{"formula": "Ra2LuMoO6", "sg": "Fm-3m", "xc": "SOGGA", "N(E) within ~0.4 eV of E_F [states/eV per atom]": 0.359}
{"formula": "ZnMgSr4Sb2As2", "sg": "Cm", "xc": "r2SCAN", "hole effective mass (harmonic mean over directions) [m₀]": 0.364, "formation energy referenced to the Cm phases of Sr4MgZnSb4 and Sr4MgZnAs4 [meV/atom]": 3.014}
{"formula": "MgCaGe", "sg": "P4/nmm", "case": "(001) slab, 14.6 Å thick film", "xc": "r²SCAN+rVV10", "theoretical VBM–CBM gap [eV]": 0.38}
{"formula": "high-pressure clinoenstatite (magnesium metasilicate)", "case": "C substitutional on Si, 1 of 8 replaced", "xc": "PBEsol", "theoretical maximum bandgap in the neighbourhood of the Fermi energy [eV]": 4.668, "theoretical gap between the highest occupied and lowest unoccupied levels [eV]": 4.668, "experiment": "undoped MgSiO3 (enstatite, Pbca): band gap = 8.8 eV (300 K, normal-incidence specular reflectance)"}
{"formula": "Tl2TeCl2Br4", "sg": "C2/m", "xc": "r2SCAN", "formation energy from the elements [eV atom⁻¹]": -0.87}
{"formula": "Al3Cu2NiHf2Sc", "sg": "Amm2", "case": "(010) slab, 16.7 Å thick film", "xc": "r²SCAN+rVV10", "N(E) within ~0.2 eV of E_F [states/eV per atom]": 0.608}
{"formula": "ZnSnTe2", "sg": "P63mc", "xc": "r²SCAN+D3(BJ)", "hole effective mass (harmonic mean over directions) [m₀]": 0.283}
{"formula": "CaZnSn", "sg": "F-43m", "xc": "r²SCAN+D3(BJ)-ATM", "formation energy from the elements [eV atom⁻¹]": -0.54}
{"formula": "CuScY", "sg": "P4/nmm", "case": "(100) slab, 11.1 Å thick film", "xc": "PBEsol", "surface energy [J/m2]": 1.33}
{"formula": "Pd6Au5Ag", "sg": "P2/m", "xc": "HSE06", "N(E) within ~0.4 eV of E_F [states/eV per atom]": 0.417}
{"formula": "MnAl (manganese aluminum)", "sg": "Pm-3m", "case": "Be substitutional on Mn, x_Be = 25%", "xc": "PBEsol", "cell parameter a [Å]": 2.890, "average distance from the dopant site to its 8 nearest neighbors [Å]": 2.503, "relative variation of the volume per atom [%]": -2.409}
{"formula": "Ru2Al3", "sg": "I4/mmm", "case": "Cr substituting for Ru, 1 in 10", "xc": "LDA", "N(E) within ~0.4 eV of E_F [states/eV per atom]": 0.327, "degree of spin polarisation around E_F [%]": -2.71, "total magnetization of the cell [μB]": 3, "maximum local spin moment [μB]": 2.551}
{"formula": "CaAg2GeS4", "sg": "I222", "xc": "rev-vdW-DF2", "theoretical lowest direct bandgap [eV]": 0.580}
{"formula": "Co2AlSi", "case": "(110) film, about 8 Å thick (on the ordered crystal's own axes), with Zn for the outermost Al", "xc": "HSE06", "N(E) within ~0.2 eV of E_F [states/eV per atom]": 0.244, "degree of spin polarisation around E_F [%]": 3.21, "maximum local spin moment [μB]": 1.456}
{"formula": "RuBaO4F", "sg": "C2/m", "case": "Os substitutional on Ru, 1 of 4 replaced", "xc": "LC-ωPBE", "remark": "doubtful", "theoretical maximum bandgap in the neighbourhood of the Fermi energy [eV]": 6.546, "theoretical gap between the highest occupied and lowest unoccupied levels [eV]": 6.546}
{"formula": "Al10CuNiMo4", "sg": "Pmmm", "case": "Sn substitutional on Al (next to 6 Al, 2 Cu and 4 Mo), 1 of 20 replaced", "xc": "r2SCAN", "N(E) within ~0.4 eV of E_F [states/eV per atom]": 0.369}
{"formula": "GaInP2", "sg": "P-4m2", "case": "Si substitutional on P (next to 4 In), 1 of 12 replaced", "xc": "PET-OMAD-S (machine-learned potential)", "substitution energy E_sub [eV]": 1.53}
{"formula": "ScOsGe", "sg": "P-62m", "case": "neutral Os-on-Ge antisite (next to 6 Os and 3 Sc), 27-atom cell", "xc": "r2SCAN", "average outward relaxation of the first-neighbor shell around the defect [Å]": 0.029, "max. displacement of host atoms [Å]": 0.175}
{"formula": "AlP", "sg": "P42/mnm", "xc": "PBEsol", "V/N [Å³/atom]": 21.4}
{"formula": "BeMgSe2", "sg": "Cm", "case": "(010) slab, 9.6 Å thick film", "xc": "HISS", "EA [eV]": 2.91}
{"formula": "AuPdV", "sg": "I4mm", "xc": "PBEsol", "formation energy from the elements [eV atom⁻¹]": -0.16}
{"formula": "Y5Bi4S", "sg": "I4/m", "case": "neutral S-on-Bi antisite, 30-atom cell", "xc": "r²SCAN+SOC", "N(E) within ~0.4 eV of E_F [states/eV per atom]": 0.318}
{"formula": "Al4In3MgSr2", "sg": "P-4m2", "case": "Ga substitutional on Al (site 1 of 3), 1 of 16 replaced", "xc": "rVV10", "remark": "doubtful: it includes the strain energy of another functional's geometry", "substitution energy E_sub [eV]": -0.19}
{"formula": "AuAgSn2", "sg": "P21/m", "case": "(001) surface, 14.1 Å film", "xc": "r2SCAN", "theoretical VBM–CBM gap [eV]": 0.00}
{"formula": "In2Y6N", "sg": "Fm-3m", "case": "(111) slab, 11.1 Å thick film", "xc": "r2SCAN", "⟨d_NN⟩ [Å]": 2.602, "vertical distance between the film's topmost and bottommost nuclei [Å]": 8.553, "minimum nearest-neighbour distance [Å]": 2.343}
{"formula": "Co3ZrHf2", "sg": "P4/mmm", "case": "(110) slab, 4.4 Å thick film", "xc": "HSE12s", "remark": "doubtful: it includes the strain energy of another functional's geometry", "surface energy [J/m2]": 2.32}
{"formula": "BiMnSe2Br", "case": "slab model of the (001) surface, thickness ~13 Å, As replacing the outermost Bi atoms", "xc": "r2SCAN", "N(E) within ~0.2 eV of E_F [states/eV per atom]": 0.162, "degree of spin polarisation around E_F [%]": 65.02, "maximum local spin moment [μB]": 4.501}
{"formula": "Al2Ni", "sg": "I4/mmm", "xc": "PBEsol", "N(E) within ~0.2 eV of E_F [states/eV per atom]": 0.396}
{"formula": "CoNb2", "case": "slab model of the (101) surface, thickness ~10 Å, Fe replacing the outermost Co atoms", "xc": "LDA", "work function [eV]": 4.43}
{"formula": "Ti2HfSb", "sg": "Cmcm", "case": "(001) slab, 7.8 Å thick film", "xc": "r2SCAN", "⟨d_NN⟩ [Å]": 2.790, "vertical distance between the film's topmost and bottommost nuclei [Å]": 6.537, "minimum nearest-neighbour distance [Å]": 2.660}
{"formula": "CoPTe", "sg": "P21/c", "case": "(100) slab, 11.5 Å thick film", "xc": "MACE-MPA-0 (machine-learned potential)", "surface energy [J/m2]": 0.30}
{"formula": "ZnZr2Y", "sg": "P4mm", "case": "(110) slab, 7.0 Å thick film", "xc": "r2SCAN", "⟨d_NN⟩ [Å]": 2.904, "vertical distance between the film's topmost and bottommost nuclei [Å]": 5.078, "minimum nearest-neighbour distance [Å]": 2.787}